When RhNiAl₂ (space group No. 225) is calculated with SCAN+rVV10, the volume is 12.3 Å³ per atom.